Simulation summary

When the gas-phase abstraction SiH(N(CH3)2)3 + NH2 → SiH(N(CH2)(CH3))(N(CH3)2)2 + NH3 is calculated with ωB97M-V//ωB97X-D3(BJ) (remark: this method missed its lab check on activation energies), the activation enthalpy at 298 K (from separated reactants, doublet path) is 10.7 kJ/mol.
When an O atom (bonded to 3 Ga; 4.00 Å from the defect) at interstitial H (charge -1; as a hydroxyl; nearest metals Ga at 2.3 Å, Ga at 2.4 Å, Ga at 2.6 Å, Zn at 2.7 Å and Ga at 3.1 Å) in non-crystalline Ga-Zn oxide of metal composition Ga:Zn = 5:1 is calculated with HSE06 on r²SCAN geometries (remark: such values missed their lab check; a learned potential made the glass; metals trap two of the electrons), the quadrupole coupling C_Q of ¹⁷O is 5.73 MHz.
We ran LAK on r²SCAN geometries on Sn-substituted InAlP2 (P-4m2, 6.25% of In atoms replaced, dopant density 6.8×10²⁰ cm⁻³) (ordered alloy, periodically repeated neutral dopants, lattice constants fixed at the undoped r2SCAN values, no SOC) (remark: not checked against measurements; its carriers are neither clearly free nor bound) and found that its shift of the valence band edge on doping (aligned at the host's cores) is -0.027 eV, its spectral weight kept by the valence band edge is 99 %, its share of the valence band edge on Sn is 0.6 %, its spin splitting of the valence band edge (minority minus majority) is 0.013 eV, its shift of the conduction band edge on doping (aligned at the host's cores) is -0.056 eV and its spectral weight kept by the conduction band edge is 98 %.
We ran PBEsol on r²SCAN geometries on an added Ru atom in a-Y2Si2O7 (ensemble mean over amorphous models, lowest-energy site in each) (remark: not checked against measurements; a learned potential made the glass) and found that its transition level above valence band (+3/+2) is 1.39 eV and its transition level above valence band (+2/+1) is 2.27 eV.
We ran HSE06 on r²SCAN+rVV10 geometries on wurtzite ZnO co-doped with Na (16.7% of cation sites) and Ga (16.7% of cation sites) (fully relaxed, one Zn32Na8Ga8O48 SQS, lowest unconstrained polarization switching pathway found for 48 f.u.) and found that its theoretical band gap (at the transition state) is 2.10 eV.
When the reaction Ni(Me-amd)2(g) + 2 Al(CH3)3(g) → NiAl(s) + Al(Me-amd)(CH3)2(g) + CH3NC(CH3)NCH2(g) + 1/2 H2(g) + 4 CH3(g) (Me-amd: N,N'-dimethylacetamidinate) is calculated with CCSD(T) with measured sublimation enthalpies and rev-vdW-DF2's formation energy of the solid, the reaction enthalpy at 298 K is 4.51 eV.
We ran DFT (r2SCAN) on the Pt-In pair (Pt_Si–In_Si) in elemental silicon (Si) (total magnetization (μB): 0 for q = +1, 1 for q = 0) (remark: such barriers missed their lab check, and real ones can be far lower) and found that its Marcus capture barrier (electron capture at charge +1) is 0.44 eV, its classical capture barrier from the configuration-coordinate curves (hole capture at charge 0) is 0.11 eV and its Marcus capture barrier (hole capture at charge 0) is 0.08 eV.
When S on N's site next to a vacancy of Ga in wurtzite GaN in P63mc (charge -2, Cs symmetry, local vibrational mode: the 4th highest of 4, in a phonon gap) is calculated with DFT (r2SCAN), the share of the mode's kinetic energy (on the defect's S) is 0.43, the share of the mode's kinetic energy (on a Ga 2.26 Å from the defect's S) is 0.17, the share of the mode's kinetic energy (on a Ga 2.24 Å from the defect's S, the higher in share of 2 such) is 0.11, the share of the mode's kinetic energy (on a Ga 2.24 Å from the defect's S, the lower in share of 2 such) is 0.09 and the angle of the motion from the c axis (for the defect's S) is 57 degrees.
When an ordered monolayer of the silanetriol C10H7F17O3Si (O-H* + R-Si(OH)3 → O-Si(OH)2R* + H2O, R = 1H,1H,2H,2H-perfluorodecyl) on hydroxylated monoclinic HfO2(001) with 7.6 bridging OH per nm² is calculated with rev-vdW-DF2 (remark: this kind of calculation missed its lab check; the silanes aren't cross-linked), the packing density with the lowest energy per molecule (out of 2.53 and 3.79) is 3.79 molecules/nm².
We ran r²SCAN+rVV10 on N2O adsorbed on bare In0.5Ga0.5As(110) (coverage 0.69 per nm², intact) (remark: the alloy is an ordered stand-in) and found that its shortest bond from adsorbate N to surface In is 2.67 Å, its largest change in N-O bond length on adsorption is -0.009 Å and its largest change in N-N bond length on adsorption is 0.000 Å.
We ran rev-vdW-DF2 on the dissociation of adsorbed AlHF into adsorbed AlH and F on the Al/Ru-terminated RuAl(110) surface and found that its Al-F distance in the transition state (breaking bond) is 2.71 Å, its magnitude of the transition state's imaginary frequency (rigid slab) is 99 cm-1, its net Bader charge on the adsorbate in the transition state is -0.04 e and its zero-point correction to the forward barrier is -0.04 eV.
We ran optB88-vdW//rev-vdW-DF2 on the reaction SiH4* → SiH3* + H* on Si-terminated tetragonal WSi2(112) precovered with 6.4 Br per nm² (1.24 nm² cell) (remark: the same calculation in rev-vdW-DF2 missed its lab check on clean surfaces' barriers; the surface itself rearranges; the layer has a lower arrangement that the search missed) and found that its activation barrier from the adsorbed reactant is 0.84 eV.
We ran RPBE on rescaled r²SCAN geometries on a freestanding 0.67-nm-thick (101)-oriented thin film of Os2Al3 in I4/mmm (atomic layers: 11, termination: Al on both faces, as-cut spacing to next Al layer: 0.59 Å, temperature: 300 K, transport direction: [1-1-1]) (remark: not checked against measurements) and found that its ballistic conductance per width is 3.80 G₀/nm, its ballistic conductance per cross-sectional area is 0.436 ×10¹⁵ S/m², its ratio to the bulk's ballistic conductance per area is 1.46 and its ratio to the bulk's conductivity (at the same constant relaxation time) is 1.37.
We ran RPBE on r²SCAN+rVV10 geometries on (001)-oriented polar orthorhombic Hf0.5Zr0.5O2 (space group Pca2_1) between short-circuited titanium-terminated TiN(111) electrodes (8 cation planes thick, ordered alloy, rock-salt TiN strained to fit the film, single domain, polarization counted from cubic fluorite, with Al in place of all the outermost cations and 1/2 O removed for each outermost cation at its top interface, at the top electrode) (remark: the same calculation in r2SCAN+rVV10 missed its lab check; an interface reacted; includes any change in the interface's bonding) and found that its change in the electron barrier on polarization switching (pointing away from the electrode minus toward it) is 0.89 eV.
When a substitutional W dopant (W_C) in cubic diamond (carbon) (total magnetization (μB): 0 for q = +2, 1 for q = +1) is calculated with HISS (remark: such barriers missed their lab check, and real ones can be far lower), the classical capture barrier from the configuration-coordinate curves (hole capture at charge +1) is 0.28 eV and the Marcus capture barrier (hole capture at charge +1) is 0.03 eV.
We ran HISS on V_O + S near the interface of amorphous Al2O3 on beta-Ga2O3(-201) (at a depth of 1.1 Å in amorphous Al2O3 from interface 1) (remark: one site in one model; not checked against measurements) and found that its binding energy (positive if bound) relative to a free S atom (charge +1 before and after) is 3.50 eV, its binding energy (positive if bound) relative to a free S atom (charge 0 before and after) is 5.43 eV and its binding energy (positive if bound) relative to a free S atom (Fermi level at the CBM of β-Ga2O3) is 5.43 eV.
We ran HISS on trivalent Ge center back-bonded to two Ge atoms and one O atom near the Ge(001)/SiO2 interface (0.6 Å into the Ge from interface 1, total charge 0, reaction: Ge• + NH3 → Ge-NH2 + H) (remark: one path at one site in one model; the bonds that change differ from those named; the released atom ends up bonded, not free; not checked against measurements) and found that its reverse barrier is 0.39 eV.
When the recoil ejection of O from the surface of initially adsorbate-free Cu(111) slab with O added at an areal density of 9.1 nm⁻² (7.426 eV O recoil perpendicular to and away from the surface, site 1.45 Å below the outermost atom, 4 O–Cu surface bonds, cell area 0.66 nm², 0 K, one run) is calculated with r²SCAN molecular dynamics, the gain in potential energy (at 5.8 fs) is 0.85 eV, the gain in potential energy (at 12.15 fs) is 2.28 eV, the gain in potential energy (at 18.14 fs) is 3.33 eV, the gain in potential energy (at 26.28 fs) is 4.21 eV, the gain in potential energy (at 35.59 fs) is 4.88 eV and the gain in potential energy (at 46.14 fs) is 5.33 eV.
When O3(ad) on a Ru(10-15) slab preloaded with 1.8 C5H4Et groups per nm² (A = 1.69 nm²) is calculated with optB88-vdW//rev-vdW-DF2 (remark: the same calculation in rev-vdW-DF2 missed its lab check on clean surfaces; includes a transfer of charge that depends on the cell, and is probably overstated; an adsorbed state may be short-lived; only a state on top of the layer, and a chemisorbed one may have been missed; it may split as it lands), the adsorption energy (negative if bound) is -1.16 eV.
We ran r²SCAN-D4/SMD//B3LYP-D4 on the aqueous cleavage of the Zn-O bond of Zn(OH)(H2O)2-OZn(OH)(H2O)2 (a cluster model of an oxide of In, Ga, Zn or Sn, such as IGZO or ITO) by HO2⁻ (keeping its O-O bond) (3 additional explicit H₂O, etchant at 1 mol L⁻¹, path starting with binding of the new group at the metal center) (remark: this method missed its lab check; the metal has fewer neighbors than in many solids, so may react far more easily than its film; the metal may hold too few waters; ωB97M-V's barriers on metals are below measured ones; forms with a further bridge, which can be much lower, were left out) and found that its Gibbs energy barrier at 25 °C (largest rise from the reactants or any minimum reached first) is 27.6 kJ/mol and its log10 of the Eyring rate per bond in s⁻¹ (25 °C, 1 mol/L of etchant) is 8.0.
When SiC (polytype 4H, P63mc) with 7.6×10²⁰ cm⁻³ of Mg impurities at 1.56% occupancy of the C sublattice (periodic array of neutral dopants, hexagonal site beside 4 Si, at the undoped r2SCAN lattice, site symmetry m, no SOC) is calculated with LAK on r²SCAN geometries (remark: not checked against measurements), the theoretical band gap of the undoped host is 3.008 eV.
When C-substituted rutile TiO2 (1 C_Ti per 16-f.u. cell) (stress-free, space group Cm, the ideal rutile cell's axes a ≤ b, single domain at 0 K and fixed strain) is calculated with DFT-LDA (remark: the same calculation in r2SCAN+rVV10 missed its lab check; functionals disagree over twofold along one direction; the cell is polar, so this may be a frozen ferroelectric's response; undoped rutile TiO2 comes out much too soft), the mean static permittivity is 121, the static permittivity along a is 99.7, the static permittivity along b is 102 and the static permittivity along c is 161.
When the reaction Hf(acnac)2* + 2 F* → Hf vacancy + HfF2(acnac)2(g) (acnac = 4-iminopent-2-en-2-olate) at a top Hf atom (originally bonded to 6 F; already out on the surface, 6.3 Å from its lattice site) on fluorinated m-HfO2(-111), F areal density 18.3 × 10¹⁴ cm⁻² (1.31 nm² cell of a rebuilt version of the surface) is calculated with HSE06-D3(BJ)//r²SCAN+rVV10 (remark: not checked against measurements; the surface has many rebuilt forms, and lower ones may exist; the surface is metastable, as it has a lower form), the desorption energy of the etch product is 3.97 eV.
When Li at an interstitial site (Li_i) in rutile tin(IV) oxide in P4_2/mnm (q = +1, defect density 1×10²⁰ cm⁻³, without phonon-carrier scattering, orientational average) is calculated with PBEsol (partly with r²SCAN force constants) + T-matrix and Boltzmann transport (remark: the same calculation in r2SCAN missed its lab check on dopants that give free carriers; the defect's scattering is probably a little low), the lattice thermal conductivity at 300 K (with only the defect's force-constant change, as if it had no mass) is 32.9 W/(m K).